Computed values

crystal  functional  remark  result  measured
ScGa3/3C-SiC (110) interface  r²SCAN with HSE06 band edges  this method failed its lab check  n-SBH 0.64 eV; p-SBH 1.59 eV  -
Pt7Cu/aluminum nitride (000-1) interface  r²SCAN with HSE06 band edges  this method failed its lab check  n-SBH 3.53 eV; p-SBH 2.08 eV  -
R-3m PdCoO2 (01-12) contact on Pmn21 Cu2HgSiSe4 (010)  r²SCAN+rVV10 with HSE06 band edges  this method failed a lab check: a barrier's change between two metals on one substrate  n-SBH 0.24 eV; p-SBH 0.80 eV  -
Pm-3m TbZn(111) on Fm-3m Cu(111)  r²SCAN+rVV10  -  separation work 2.90 J/m2; minimum atom–atom distance between film and substrate 2.45 Å; contact potential V_c -1.12 eV  -
Immm V3B4(001) on Fm-3m SnF3(100)  r²SCAN+rVV10 with HSE06 band edges  this method failed a lab check: a barrier's change between two metals on one substrate  n-SBH 0.35 eV; p-SBH 3.62 eV  -
Fm-3m Ir(100) on F-43m ZnTe(100)  r²SCAN+rVV10  this method failed a lab check: work of separation  separation work 2.93 J/m2  -
Nb0.7Ti0.3O2.35/4H-SiC interface  DFT (r2SCAN)  a learned potential made the glass  gate dielectric density 3.106 g/cm3; ion-clamped dielectric constant of the insulator 3.547  -
Pnma dinickel silicide (001) contact on P42/mnm iron trigallide (101)  r²SCAN+rVV10 with HSE06 band edges  this method failed a lab check: a barrier's change between two metals on one substrate  n-SBH 0.52 eV; p-SBH 0.41 eV  -
R-3m Ti8C5(0001) on P63/mmc MgMoN2(0001)  r²SCAN+rVV10 with HSE06 band edges  this method failed a lab check: a barrier's change between two metals on one substrate  n-SBH 1.54 eV; p-SBH -0.26 eV  -
I-42d zinc tin arsenide (110)/F-43m indium arsenide (110) heterojunction  hybrid DFT (HSE06)  not checked against measurements  valence band discontinuity ΔE_v (positive if higher in ZnSnAs2) 0.07 eV; conduction band discontinuity ΔE_c (positive if higher in ZnSnAs2) 0.44 eV  -
Pt3Mn electrode on silica  r²SCAN with HSE06 band edges  a learned potential made the glass; doubtful  p-SBH 4.269 eV  -
Pmc21 AlGaN2 (010) [wurtzite (10-10)]/P2/c scandium tantalate (010) heterojunction  r²SCAN+rVV10 with HSE06 band edges  -  valence band discontinuity ΔE_v (positive if higher in AlGaN2) 1.73 eV; conduction band discontinuity ΔE_c (positive if higher in AlGaN2) 0.32 eV  -
Fm-3m neodymium monosulfide (100)/I-43d thorium(IV) phosphide (100) interface  r²SCAN+rVV10  -  minimum atom–atom distance between film and substrate 2.87 Å; dipole potential step across the interface -0.82 eV  -
Fm-3m thorium mononitride (100) contact on P21 HZO (001) [ferroelectric hafnia (100)]  r²SCAN+rVV10 with HSE06 band edges  this method failed a lab check: a barrier's change between two metals on one substrate  n-SBH 1.32 eV; p-SBH 4.40 eV  -
titanium monosilicide/silicon (110) interface, with C segregation  DFT (r2SCAN)  -  γ_int 1.56 J/m2  -
platinum/cadmium telluride (110) interface  r²SCAN with HSE06 band edges  this method failed a lab check: a barrier's change between two contacts on one III–V crystal; this method failed a lab check: a barrier's change between two nitrides or other such compounds on Si or Ge  n-SBH 0.12 eV; p-SBH 1.12 eV  Pt on CdTe: Schottky barrier for electrons = 0.89 eV (300 K, n-type), Schottky barrier for holes = 1.03 eV
Mg on AlGaSb2(001)  DFT (r2SCAN)  -  γ_int 0.12 J/m2  -
ZrZn/gallium nitride (0001) interface  r²SCAN with HSE06 band edges  this method failed its lab check  n-SBH 0.76 eV; p-SBH 2.39 eV  -
crystalline MoTaC2 electrode on zirconia  r²SCAN with HSE06 band edges  a learned potential made the glass; doubtful  p-SBH 3.779 eV  -
KxAg1−xNbO3 (x = 0.5)–potassium tantalate heterointerface, (001) orientation, at the in-plane lattice constant of KTaO3  a dielectric-dependent hybrid+SOC  this method failed a lab check: barrier for electrons  conduction band discontinuity ΔE_c (positive if higher in KTaO3) 0.600 eV  -
hafnium/6H-SiC (0001) interface  r²SCAN with HSE06 band edges  this method failed its lab check  n-SBH 0.75 eV; p-SBH 2.16 eV  Hf on SiC (6H): Schottky barrier for electrons = 0.97 eV (n-type, I-V)
Ga0.8Zr0.2O1.6/gallium nitride interface  r²SCAN with hybrid band edges  a learned potential made the glass; this method failed a lab check: barrier for electrons  conduction band discontinuity ΔE_c (positive if higher in Ga0.8Zr0.2O1.6) 0.694 eV  -
Ni2In3/aluminum phosphide (110) interface  r²SCAN with HSE06 band edges  this method failed its lab check  n-SBH 0.91 eV; p-SBH 1.35 eV  -
YPt3/c-BN (001) interface  r²SCAN with HSE06 band edges  this method failed its lab check  n-SBH 3.92 eV; p-SBH 1.86 eV  -